Simulation summary

DFT (PBEsol) run on CoCuGeSi in Pm, monoclinic, uniaxially strained by +1.6% along [010], zero transverse strain finished: mean density of states in a window of roughly ±0.2 eV centred on E_F = 0.356 states/eV per atom, elastic strain energy = 1.854 meV per atom, axial stress under uniaxial loading (tensile positive) = 3.121 GPa
DFT (PBE) run on Mn3Ru3In2C2 in Pmmm, orthorhombic (remark: not the ground state) finished: mean density of states in a window of roughly ±0.2 eV centred on E_F = 0.630 states/eV per atom, spin polarization near the Fermi level = -34.09 %, max. atomic spin moment m_s = 2.832 Bohr magnetons
DFT (LDA) run on ScGeGaTe4, sheet finished: mean density of states in a window of roughly ±0.2 eV centred on E_F = 0.356 states/eV per atom
DFT (PBE) run on Ag finished: mean density of states in a window of roughly ±0.2 eV centred on E_F = 0.275 states/eV per atom, average v_F = 13.90 10⁵ m/s
WC run on NiAuSn8 in C222, orthorhombic finished: mean density of states in a window of roughly ±0.2 eV centred on E_F = 0.391 states/eV per atom
DFT (PBEsol) run on LiAu6Cd in P4/mmm, tetragonal, shear strain of +1.5% between the [110] and [001] directions (remark: doubtful) finished: mean density of states in a window of roughly ±0.2 eV centred on E_F = 0.309 states/eV per atom
DFT (LDA) run on HfZr3N4 in P-6m2, hexagonal, under biaxial strain of -0.75% in the (0001) plane (remark: doubtful: the k-mesh, or the interpolation on it, may be too coarse) finished: mean density of states in a window of roughly ±0.2 eV centred on E_F = 0.288 states/eV per atom
DFT (PBEsol) run on RuNbO4 in Cmmm finished: mean density of states in a window of roughly ±0.2 eV centred on E_F = 0.685 states/eV per atom, spin polarization near the Fermi level = -21.20 %, max. atomic spin moment m_s = 0.302 Bohr magnetons
LAK run on CoNiAl2 in P4/mmm, tetragonal, under biaxial strain of -2.4% in the (110) plane finished: mean density of states in a window of roughly ±0.2 eV centred on E_F = 0.259 states/eV per atom, average v_F = 7.111 10⁵ m/s, spin polarization near the Fermi level = 17.51 %, max. atomic spin moment m_s = 1.167 Bohr magnetons
DFT (LDA) run on Zr3TiN4 in R-3m, +5.4% shear strain between [1-100] and [0001] finished: mean density of states in a window of roughly ±0.2 eV centred on E_F = 0.355 states/eV per atom
DFT (LDA) run on Cd2Si2Sb3I3 in Cm, monoclinic, keeping the Cd2Si2As3I3 lattice finished: mean density of states in a window of roughly ±0.2 eV centred on E_F = 0.350 states/eV per atom
DFT (r2SCAN) run on In3Te2S in I4/mmm, at 6 GPa finished: mean density of states in a window of roughly ±0.2 eV centred on E_F = 0.373 states/eV per atom
PBE+D3(BJ) run on Ag2Ga2Se3Te in P3m1 finished: mean density of states in a window of roughly ±0.2 eV centred on E_F = 0.470 states/eV per atom
DFT (LDA) run on TaMoS4 in Pm, -1.2% biaxial strain in the (001) plane finished: mean density of states in a window of roughly ±0.2 eV centred on E_F = 0.466 states/eV per atom
PW91 run on NbN in P63mc, hexagonal finished: mean density of states in a window of roughly ±0.2 eV centred on E_F = 0.300 states/eV per atom, average v_F = 3.170 10⁵ m/s
DFT (PBEsol) run on ZrSi in P63/mmc, hexagonal (remark: doubtful: the k-mesh, or the interpolation on it, may be too coarse) finished: mean density of states in a window of roughly ±0.2 eV centred on E_F = 0.376 states/eV per atom, average v_F = 3.987 10⁵ m/s
DFT (r2SCAN) run on NbWAl6 in P4/mmm, tetragonal, at 8 GPa finished: mean density of states in a window of roughly ±0.2 eV centred on E_F = 0.369 states/eV per atom
DFT (PBEsol) run on LaSb2 in Cmcm, orthorhombic, under biaxial strain of +1% in the (001) plane finished: mean density of states in a window of roughly ±0.2 eV centred on E_F = 0.502 states/eV per atom, elastic strain energy = 1.186 meV per atom, avg. in-plane stress (+ = tension) = 0.806 GPa
DFT (PBE) run on Al, fcc (A1) input geometry finished: mean density of states in a window of roughly ±0.2 eV centred on E_F = 0.411 states/eV per atom, average v_F = 14.32 10⁵ m/s, Voigt–Reuss–Hill shear modulus = 28.78 GPa, Young's modulus E in the Hill approximation = 77.00 GPa, elastic tensor component C11 = 112.1 GPa, elastic tensor component C12 = 62.62 GPa [experiment: shear modulus = 25 GPa (fcc, 298 K), Young's modulus = 70.6 GPa (99.5% purity), C11 = 106.75 GPa (single crystal, 298 K), C12 = 60.41 GPa (single crystal, 298 K)]
WC run on ScBiFe2O6 in R3, rhombohedral, FM finished: mean density of states in a window of roughly ±0.2 eV centred on E_F = 0.478 states/eV per atom, spin polarization near the Fermi level = -99.46 %, max. atomic spin moment m_s = 3.277 Bohr magnetons
DFT (PBEsol) run on In3Sn2 in Fmmm, orthorhombic, +2.4% equibiaxial strain in (001), other strain components zero finished: mean density of states in a window of roughly ±0.2 eV centred on E_F = 0.528 states/eV per atom, avg. in-plane stress (+ = tension) = 2.074 GPa
PW91 run on CdMgPt4 in P-6, hexagonal finished: mean density of states in a window of roughly ±0.2 eV centred on E_F = 0.465 states/eV per atom
DFT (PBEsol) run on CoNi in P4/mmm, tetragonal, +1.5% equibiaxial strain in (001), other strain components zero finished: mean density of states in a window of roughly ±0.2 eV centred on E_F = 1.221 states/eV per atom, spin polarization near the Fermi level = -73.21 %, max. atomic spin moment m_s = 1.669 Bohr magnetons, avg. in-plane stress (+ = tension) = 7.143 GPa [experiment: unstrained CoNi (Fm-3m): ordered moment = 1.8 μB (for Co, neutron diffraction)]
DFT (LDA) run on MoVN2 in P4/mmm, tetragonal, keeping the ZrVN2 lattice finished: mean density of states in a window of roughly ±0.2 eV centred on E_F = 0.966 states/eV per atom, average v_F = 3.329 10⁵ m/s
r2SCAN+rVV10 run on VPtTe4 in P2/m, monoclinic, under biaxial strain of -3% in the (001) plane finished: mean density of states in a window of roughly ±0.2 eV centred on E_F = 0.403 states/eV per atom, spin polarization near the Fermi level = 19.57 %, max. atomic spin moment m_s = 1.869 Bohr magnetons
LAK run on ZrP in Fm-3m, cubic finished: mean density of states in a window of roughly ±0.2 eV centred on E_F = 0.457 states/eV per atom, average v_F = 8.144 10⁵ m/s
DFT (PBE) run on Fe3AlB in Pm-3m, cubic, keeping the Fe3AlC lattice finished: mean density of states in a window of roughly ±0.2 eV centred on E_F = 0.732 states/eV per atom, spin polarization near the Fermi level = -46.70 %, max. atomic spin moment m_s = 1.401 Bohr magnetons
DFT (LDA) run on CrPtS4 in P2/m, +3% biaxial strain in the (100) plane finished: mean density of states in a window of roughly ±0.2 eV centred on E_F = 0.455 states/eV per atom, spin polarization near the Fermi level = 41.32 %, max. atomic spin moment m_s = 2.561 Bohr magnetons
BLYP run on Ta3Mo5 in Pmmm, orthorhombic, +3% equibiaxial strain in (010), other strain components zero finished: mean density of states in a window of roughly ±0.2 eV centred on E_F = 0.611 states/eV per atom
DFT (LDA) run on CeB3C3 in R3m, rhombohedral (remark: doubtful) finished: mean density of states in a window of roughly ±0.2 eV centred on E_F = 0.510 states/eV per atom
DFT (PBEsol) run on Ta3NbC4 in I4/mmm, tetragonal, uniaxial strain ∥ [100]: -2.25% finished: mean density of states in a window of roughly ±0.2 eV centred on E_F = 0.311 states/eV per atom, elastic strain energy = 15.24 meV per atom, axial stress under uniaxial loading (tensile positive) = -19.62 GPa
DFT (PBE) run on perovskite SrFeO3 finished: mean density of states in a window of roughly ±0.2 eV centred on E_F = 0.216 states/eV per atom, spin polarization near the Fermi level = -27.18 %